Computed values

crystal & space group & theory & formation energy [eV/atom] \\
\hline
tetragonal LiTaTeO6 & P-42_1m & r2SCAN & -2.00 \\
Sc2Mn3Fe & R-3m & r2SCAN & -0.07 \\
monoclinic Mn3P4 & C2/m & r2SCAN & -0.44 \\
CuFeON(CN)5 & I4mm & r2SCAN & 0.34 \\